Computed values

zinc-blende ZnS, indium diffusing interstitially, path: the lowest for long-range travel, charge +1
functional: DFT-r2SCAN
remark: a rival form or path lies close; not checked against measurements
migration volume (positive if pressure raises the barrier): 4.7 Å³
minimum ∂Em/∂ε_biax over orientations, (001) plane, tensile strain positive: -25 meV/%
maximum ∂Em/∂ε_biax over orientations, (001) plane, tensile strain positive: -5 meV/%
(∂Em/∂ε)_min over orientations, uniaxial stress along [110], tension positive: -68 meV/%
largest (most positive) strain coefficient of the migration energy among orientations, under uniaxial tension along [110]: 50 meV/%